Calculated properties

the aqueous conversion of [Cu(C9H6NO)(H2O)4]⁺ (octahedral, doublet, ligand bound by 1 phenolic O and 1 ring N) to [Cu(C9H6NO)(H2O)2]⁺ (square planar, doublet, ligand bound by 1 phenolic O and 1 ring N) (balanced by liquid water; ligand, in any protonation state: 8-hydroxyquinolinate) was studied in PBE0-D3(BJ)/SMD//B3LYP-D4 with no outer waters (remark: not checked against measurements), where its standard Gibbs energy change at 25 °C equals 1.0 kJ/mol. Within ωB97M-V/SMD//B3LYP-D4 with 12 explicit outer waters and a learned potential's vibrations, the aqueous conversion of [Zr(C2H3O2)(OH)2(H2O)5]⁺ (dodecahedral, singlet, ligand bound by 1 carboxyl O) to [Zr(C2H3O2)(OH)2(H2O)4]⁺ (dodecahedral, singlet, ligand bound by 2 carboxyl O) (balanced by liquid water; ligand, in any protonation state: acetate) (remark: not checked against measurements; unsure by about 10 kJ/mol) is found to have a standard Gibbs energy change at 25 °C of 10.0 kJ/mol. the aqueous conversion of [Ru(C10H12N2O8)(H2O)]²⁻ (octahedral, singlet, ligand bound by 2 amine N and 3 carboxyl O) to [Ru(C10H12N2O8)]²⁻ (octahedral, singlet, ligand bound by 2 amine N and 4 carboxyl O) (balanced by liquid water; ligand, in any protonation state: ethylenediaminetetraacetate) was studied in ωB97M-V/SMD//B3LYP-D4 with no outer waters (remark: not checked against measurements), where its standard Gibbs energy change at 25 °C equals -12.3 kJ/mol. Within r²SCAN-D4/SMD//B3LYP-D4 with no outer waters, the aqueous conversion of [Ru(NH3)3(H2O)4]⁴⁺ (capped trigonal prismatic, singlet) to [Ru(NH3)3(H2O)3]⁴⁺ (octahedral, triplet) (balanced by liquid water) (remark: not checked against measurements) is found to have a standard Gibbs energy change at 25 °C of -41.6 kJ/mol.